## Rb2B11C (P4mm)
r2SCAN meta-GGA results
contribution of boron p states to the DOS at the Fermi energy: 0.134 per eV per atom of any kind